Calculated properties

With r2SCAN+rVV10, we obtain for tetrakis(dimethylamido)hafnium adsorbed on a full inhibitor layer of aniline (bound by aniline + OH* → C6H6N* + H2O; 4.6 per nm²) on hydroxylated monoclinic HfO2(-111) surface with 2.3 terminal and 2.3 bridging OH groups per nm² (1.31 nm² supercell) (remark: not checked against measurements) an adsorption energy for molecular (undissociated) adsorption, negative if favorable of -0.64 eV.

With optB88-vdW//r2SCAN+rVV10, we obtain for Mo(CO)6 adsorbed on W(110) with a (2×1) overlayer of 0.5 ML O in threefold hollow sites (1.13 nm² supercell) (remark: not checked against measurements; a bond of the adsorbed molecule is much longer than in the gas) an adsorption energy for molecular (undissociated) adsorption, negative if favorable of -0.75 eV.